Compound, Symmetry, Functional, Remark, Result
Sc3GaCN, P-3m1, DFT (r2SCAN), -, "electrons per atom (filled shells, Sc 3d) 1.6; band centre from the Fermi level (filled shells, Sc 3d) -2.17 eV; electrons per atom (filled shells, Ga 4s) 1.3; band centre from the Fermi level (filled shells, Ga 4s) -5.39 eV; electrons per atom (filled shells, Ga 4p) 2.2; band centre from the Fermi level (filled shells, Ga 4p) -1.67 eV"
K2GeSi3O9, P63/m, DFT (r2SCAN), -, computed band gap 5.2 eV
Mn3Ga, P4mm, DFT (r2SCAN), -, field gradient Vzz (Ga) 0.90 ×10²¹ V/m²; field gradient's asymmetry (Ga) 0.00; quadrupole coupling size (Ga) 3.73 MHz; highest NQR line (Ga) 1.87 MHz
Li2FeAlO4, Pc, hybrid DFT (HSE06), -, computed least direct gap 4.79 eV
LaCrO4Cl, C2/m, DFT (r2SCAN), -, "electrons per atom (filled shells, Cl 3p) 5.4; band centre from the valence band top (filled shells, Cl 3p) -0.89 eV; electrons per atom (filled shells, O 2p) 4.6; band centre from the valence band top (filled shells, O 2p) -2.87 eV"
Sc6CuZn5, Cmmm, DFT (r2SCAN), -, mean interband ε2 from 800 to 2500 nm 9.3
Pd2AuAl2, P4/mbm, DFT (r2SCAN), elastically unstable, elastic constant (C11) 122 GPa; elastic constant (C12) 253 GPa; elastic constant (C13) 110 GPa; elastic constant (C33) 229 GPa; elastic constant (C44) 47.2 GPa; elastic constant (C66) 45.5 GPa
Sc4Ni2Sn5, P2/m, DFT (r2SCAN), -, states at Fermi level with spin-orbit coupling 0.51 per eV per atom
Ag2CrF6, P42/mnm, r2SCAN+U, -, site moments (Ag) -0.27 μB; site moments (Cr) 2.26 μB
TaNb14Pt, Cmmm, DFT (r2SCAN), -, colour CIELAB (L*) 83; colour CIELAB (a*) 1; colour CIELAB (b*) 5; colour CIELAB (C*) 5
Y2Cu3Ga5, Ibam, DFT (r2SCAN), -, plasma frequency 4.80 eV; rms Fermi velocity 6.45 ×10⁵ m/s; resistivity times mean free path 14.9 ×10⁻¹⁶ Ω m²; lowest plasma frequency 4.63 eV; highest plasma frequency 4.89 eV; resistivity times mean free path along best axis 14.6 ×10⁻¹⁶ Ω m²
Ti4Nb2In3N3, C2/c, DFT (r2SCAN), -, resistivity times mean free path along worst axis 32.6 ×10⁻¹⁶ Ω m²
V2MnB2, P4/mbm, DFT (r2SCAN), -, energy of formation -0.7 eV per atom
Nb3Si, I-4, DFT (r2SCAN), -, resistivity times mean free path along worst axis 46.9 ×10⁻¹⁶ Ω m²
SrCa2Si3O9, P-1, DFT (r2SCAN), -, mean electron mass 0.47 electron masses
PbAc3Ga5O14, P321, r2SCAN shifted to the HSE06 gap, -, onset of direct absorption at 1 per μm 4.12 eV; computed onset above band gap 0.07 eV; onset of direct absorption at 10 per μm 4.60 eV; direct absorption at 589 nm 0.00 per μm; efficiency of an ideal solar cell 0.5 μm thick by direct absorption 0.0 %
BaBe(PO4)F, Cc, DFT (r2SCAN), -, mean electron mass 0.50 electron masses
Pr6Fe13Zn, I4/mcm, DFT (r2SCAN), -, mean Bader charge (Pr) 0.95 e; mean Bader charge (Fe) -0.31 e; mean Bader charge (Zn) -1.61 e
Ce4N2Te2S, C2/m, DFT (r2SCAN), -, states at the Fermi level 0.76 per eV per atom
K2FeNpO6, Fm-3m, r2SCAN+U, -, volume 13 Å³ per atom
CoAs2O4, P42/m, r2SCAN+U, -, energy of formation -1.4 eV per atom
BaAu2Al4, Pnma, DFT (r2SCAN), -, plasma frequency 3.47 eV; rms Fermi velocity 5.61 ×10⁵ m/s; resistivity times mean free path 25.5 ×10⁻¹⁶ Ω m²; lowest plasma frequency 2.13 eV; highest plasma frequency 5.16 eV; resistivity times mean free path along best axis 12.1 ×10⁻¹⁶ Ω m²
YHf2Co2, I4/mmm, DFT (r2SCAN), -, interband ε2 (3 eV) 16; interband ε2 (5 eV) 9.5
AgBSe2, C2/c, r2SCAN shifted to the HSE06 gap, -, refractive index at long wavelengths 2.84; electronic permittivity 8.05; refractive index at 589 nm 3.20; birefringence at long wavelengths 0.216; birefringence at 589 nm 0.219; onset of direct absorption at 1 per μm 2.26 eV
Cu6TaNbSe8, F-43m, DFT (r2SCAN), -, distance to the next valence band 0.00 eV
GdYCF2, P3m1, DFT (r2SCAN), -, volume 15 Å³ per atom
La6Ni2Al, Immm, DFT (r2SCAN), -, mean Bader basin volume (La) 29.5 Å³; mean Bader basin volume (Ni) 24.1 Å³; mean Bader basin volume (Al) 36.0 Å³
GdBi3O4Br4, P4mm, r2SCAN+rVV10, -, distance to the next valence band of its spin 0.00 eV
YMg4Al2, Cmmm, DFT (r2SCAN), -, resistivity times mean free path along worst axis 17.0 ×10⁻¹⁶ Ω m²
HfTiAu, P4/nmm, DFT (r2SCAN), -, mean Bader charge (Hf) 0.78 e; mean Bader charge (Ti) 0.42 e; mean Bader charge (Au) -1.20 e
NiB2O4, I-42d, r2SCAN+U, -, "electrons per atom (filled shells, Ni 3d) 8.2; band centre from the valence band top (filled shells, Ni 3d) -3.36 eV; electrons per atom (filled shells, B 2p) 1.1; band centre from the valence band top (filled shells, B 2p) -6.15 eV; electrons per atom (filled shells, O 2p) 5.0; band centre from the valence band top (filled shells, O 2p) -3.90 eV"
Ti6ZnBi2, P-62m, DFT (r2SCAN), -, resistivity times mean free path along worst axis 67.5 ×10⁻¹⁶ Ω m²